Computed values

With DFT-HSE06, we obtain for Ni substituting for Pd (site 1 of 2) in Pd4Al (P213) (3.12% Ni) a mean density of states in a window of roughly ±0.4 eV centred on E<sub>F</sub> of 0.356 states/eV per atom.

Calculations on the Hf<sub>Cu</sub> defect in orthorhombic lanthanum copper oxide (1 in 4) with DFT-r2SCAN yield a mean density of states in a window of roughly ±0.4 eV centred on E<sub>F</sub> of 0.106 states/eV per atom.

Calculations on the V<sub>Pd</sub><sup>0</sup> defect in PdSe<sub>6</sub>Cl<sub>2</sub> (P2<sub>1</sub>/c) (36-atom cell, from the pure elements) with r²SCAN+rVV10 yield a ΔE<sub>f</sub> of 2.19 eV.

Calculations on Sc substituting for Ta in TaTe4 (C2/c) (1 in 6) with DFT-PBEsol (remark: doubtful) yield a substitution energy of -1.87 eV.

With DFT-PBEsol, we obtain for ZnHg3Te4 (P-43m) an enthalpy of formation of -0.22 eV atom⁻¹.

Calculations on MgIn2SiO6 (I4/m) with rMS-RPBEl yield a cell volume per atom of 10.4 Å^3/atom.

Calculations on TiCoNiGa (F-43m) with DFT-HSE06 yield a total magnetic moment per atom of 0.50 Bohr magnetons per atom.

Calculations on the Pt<sub>Ni</sub> defect in Li<sub>2</sub>NiO<sub>6</sub>I (R3) (1 in 4) with DFT (LDA) (remark: doubtful: it includes the strain energy of another functional's geometry) yield a substitution energy of 0.13 eV.

With DFT-r2SCAN, we obtain for the V<sub>Fr</sub><sup>0</sup> defect in Fr<sub>2</sub>PtH<sub>4</sub> (I4/mmm) (28-atom cell) a net spin magnetisation per cell of 1 Bohr magnetons and a highest spin moment of any atom of 0.105 Bohr magnetons.

Calculations on RhNi<sub>2</sub>Zn<sub>3</sub> (P4/mmm) with DFT-PBEsol yield a lowest Γ-point phonon frequency excluding acoustic modes (imaginary reported as negative) of 119.6 cm-1.

Calculations on the (100) face of ZnSrBaP2 (No. 36) (thickness t = 6.4 Å) with DFT-r2SCAN yield a CBM depth below vacuum of 2.27 eV.

With r²SCAN+D3(BJ), we obtain for a strontium zirconium selenide(010) slab (Pnma) (3.9 Å film) a CBM depth below vacuum of 4.43 eV.